Computed values

We ran ωB97M-V with measured sublimation enthalpies on the reaction 1/2 [RuCl4]2(g) + 2 [AlH(CH3)2]2(g) → Ru(s) + 4 Al(CH3)2Cl(g) + 2 H2(g) (remark: this method missed its lab check) and found that its enthalpy change of the reaction at 298 K is -6.27 eV.